At the PBEsol level, 2H-LiNbS2 in P63/mmc (remark: without LO-TO splitting) shows a highest Γ-point phonon frequency of 469 1/cm.